kochkarite (Bi4PbTe7) (space group P-3m1, no. 164), neutral bismuth vacancy defect (site 2 of 2), 36-atom supercell | PBEsol+D3 (remark: doubtful: the moment doesn't fit the electron count, so bands are partly filled on this k-mesh) | net spin moment of the cell: 1.221 μB | largest spin moment on one atom: 0.080 μB